| formula | method | result |
|---|---|---|
| ScRh (B2) (Rh richness: 1) | Our DFT code (PBE, five facets) | average surface energy 1.71 J m-2; percentage of dominant facets 47.7 %; average surface stress f 1.69 N/m |
| TaW (B2) (W richness: 0) | VASP (PBEsol) | average surface energy 2.70 J m-2; work function spread 297 meV; average surface stress f 1.73 N/m |
| RuAl (B2) (Al richness: 1) | VASP (PBEsol) | average surface energy 1.49 J m-2; {100} facet fraction 91.1 %; work function spread 13 meV; average surface stress f -1.67 N/m |
| L1_2-ordered Ru3Ta with Ta richness of 0.8 | DFT-PBE | average surface energy 2.44 J m-2; average surface stress f 2.11 N/m |
| L1_2-ordered Ir3Ta with Ta richness of 0.59 | Our DFT code (PBE, five facets) | average surface energy 2.88 J m-2; {100} facet fraction 12.8 %; percentage of dominant facets 56.1 %; work function spread 471 meV |
| L1_2-ordered Co3V with V richness of 0.8 | VASP (PBEsol) | average surface energy 3.15 J m-2; work function spread 498 meV; average surface stress f 1.56 N/m |
| NbMo (B2) (Mo richness: 1) | DFT-PBE | average surface energy 2.67 J m-2; work function spread 318 meV; average surface stress f 2.36 N/m |
| L1_2-ordered Au3Pd with Pd richness of 0.05 | VASP (PBEsol) | average surface energy 0.910 J m-2; percentage of dominant facets 83.6 %; mean work function 5.36 eV |